At the DFT-HSE06 level, tetragonal In$_5$Sb$_3$As$_2$ in #119 ((001) biaxial strain, ε = -2.25%) shows a calculated E$_g$ of 0.0 eV. Experimentally, unstrained InAs0.4Sb0.6 (alloy, F-43m) has an optical gap of 0.1 eV (298 K, approximate composition of gap minimum; may be raised by Moss-Burstein shift, optical absorption).
According to GW (G0W0 from PBE), tetragonal CdHgBr$_2$I$_2$ in #115 has a calculated E$_g$ of 2.4 eV.
At the DFT-r2SCAN level, rhombohedral intermetallic PtAgCu$_3$ in #160 (+3.6% biaxial (11-20) strain at constant perpendicular cell length) shows a calculated E$_g$ of 0.0 eV.
According to DFT-r2SCAN, hexagonal barium calcium manganese oxide (BaCaMn$_2$O$_6$) in #187 has a calculated E$_g$ of 1.3 eV.